Calculated properties

lead bismuth indium sulfide (Pb$_2$BiInS$_5$) (Cmc2$_1$) was studied in r2SCAN+rVV10, where its n(In 5s) per atom summed over filled states equals 1.0, its centre of gravity of the occupied In 5s states with respect to the top of the valence band equals -6.56 eV, its n(In 5p) per atom summed over filled states equals 1.6, its n(S 3p) per atom summed over filled states equals 4.7 and its centre of gravity of the occupied S 3p states with respect to the top of the valence band equals -2.27 eV.
Na3BaSr2Sb2As (Amm2) was studied in r2SCAN+rVV10, where its n(Ba 5p) per atom summed over filled states equals 6.0, its centre of gravity of the occupied Ba 5p states with respect to the top of the valence band equals -13.34 eV, its n(Sb 5s) per atom summed over filled states equals 1.8, its centre of gravity of the occupied Sb 5s states with respect to the top of the valence band equals -7.92 eV, its n(Sb 5p) per atom summed over filled states equals 4.9 and its centre of gravity of the occupied Sb 5p states with respect to the top of the valence band equals -1.04 eV.
Ba3AlN3 (P63/m) was studied in DFT-r2SCAN, where its n(Ba 5p) per atom summed over filled states equals 5.9, its centre of gravity of the occupied Ba 5p states with respect to the top of the valence band equals -12.23 eV, its n(Al 3p) per atom summed over filled states equals 1.2, its centre of gravity of the occupied Al 3p states with respect to the top of the valence band equals -2.14 eV, its n(N 2p) per atom summed over filled states equals 4.6 and its centre of gravity of the occupied N 2p states with respect to the top of the valence band equals -1.11 eV.
C$_7$H$_{11}$Cl$_3$O (P$\bar{1}$) was studied in r2SCAN+rVV10, where its n(C 2p) per atom summed over filled states equals 2.8, its centre of gravity of the occupied C 2p states with respect to the top of the valence band equals -4.72 eV, its n(H 1s) per atom summed over filled states equals 0.7, its centre of gravity of the occupied H 1s states with respect to the top of the valence band equals -4.76 eV, its n(O 2p) per atom summed over filled states equals 4.6 and its centre of gravity of the occupied O 2p states with respect to the top of the valence band equals -3.25 eV.
Within r2SCAN+rVV10, silicon phosphide (SiP) (C2/m) is found to have a n(Si 3p) per atom summed over filled states of 2.5, a n(P 3p) per atom summed over filled states of 3.6 and a centre of gravity of the occupied P 3p states with respect to the top of the valence band of -3.55 eV.
Within DFT-r2SCAN, CsNa3Hg4F12 (Im-3) is found to have a n(Cs 5p) per atom summed over filled states of 6.0, a centre of gravity of the occupied Cs 5p states with respect to the top of the valence band of -5.84 eV, a n(Hg 5d) per atom summed over filled states of 9.9, a centre of gravity of the occupied Hg 5d states with respect to the top of the valence band of -4.15 eV, a n(F 2p) per atom summed over filled states of 5.7 and a centre of gravity of the occupied F 2p states with respect to the top of the valence band of -2.58 eV.
Within DFT-r2SCAN, Zr$_5$Sb$_3$Se (P6$_3$/mcm) is found to have a n(Zr 4d) per atom summed over filled states of 3.3, a Zr 4d-band center vs. E$_F$ (occupied states) of -2.48 eV, a n(Sb 5s) per atom summed over filled states of 1.5, a Sb 5s-band center vs. E$_F$ (occupied states) of -10.56 eV, a n(Sb 5p) per atom summed over filled states of 3.6 and a Sb 5p-band center vs. E$_F$ (occupied states) of -3.92 eV.
intermetallic YMgPd$_4$In$_2$ (R$\bar{3}$m) was studied in DFT-r2SCAN, where its n(Y 4d) per atom summed over filled states equals 2.0, its Y 4d-band center vs. E$_F$ (occupied states) equals -2.98 eV, its n(Pd 4d) per atom summed over filled states equals 9.4, its Pd 4d-band center vs. E$_F$ (occupied states) equals -3.22 eV, its n(In 5s) per atom summed over filled states equals 1.2 and its In 5s-band center vs. E$_F$ (occupied states) equals -6.22 eV.
NbMoSi (Pnma) was studied in DFT-r2SCAN, where its n(Nb 4d) per atom summed over filled states equals 4.3, its Nb 4d-band center vs. E$_F$ (occupied states) equals -2.75 eV, its n(Mo 4d) per atom summed over filled states equals 5.4, its Mo 4d-band center vs. E$_F$ (occupied states) equals -2.97 eV, its n(Si 3p) per atom summed over filled states equals 2.8 and its Si 3p-band center vs. E$_F$ (occupied states) equals -4.01 eV.
GdVB4 (Pbam) was studied in DFT-r2SCAN, where its n(Gd 5d) per atom summed over filled states equals 2.2, its Gd 5d-band center vs. E$_F$ (occupied states) equals -3.56 eV, its n(Gd 4f) per atom summed over filled states equals 7.0, its Gd 4f-band center vs. E$_F$ (occupied states) equals -4.05 eV, its n(V 3d) per atom summed over filled states equals 3.7 and its V 3d-band center vs. E$_F$ (occupied states) equals -2.14 eV.
Within r2SCAN+U, Sr4Ti3MoO12 (C2/m) is found to have a n(Ti 3d) per atom summed over filled states of 1.9, a centre of gravity of the occupied Ti 3d states with respect to the top of the valence band of -4.54 eV, a n(Mo 4d) per atom summed over filled states of 3.7, a centre of gravity of the occupied Mo 4d states with respect to the top of the valence band of -4.26 eV, a n(O 2p) per atom summed over filled states of 5.1 and a centre of gravity of the occupied O 2p states with respect to the top of the valence band of -3.63 eV.
Within r2SCAN+rVV10, rubidium lithium lutetium bromide (Rb$_2$LiLuBr$_6$) (Fm$\bar{3}$m) is found to have a n(Rb 4p) per atom summed over filled states of 6.0, a centre of gravity of the occupied Rb 4p states with respect to the top of the valence band of -9.41 eV, a n(Lu 5d) per atom summed over filled states of 1.9, a n(Lu 4f) per atom summed over filled states of 14, a centre of gravity of the occupied Lu 4f states with respect to the top of the valence band of -3.42 eV and a n(Br 4p) per atom summed over filled states of 5.6.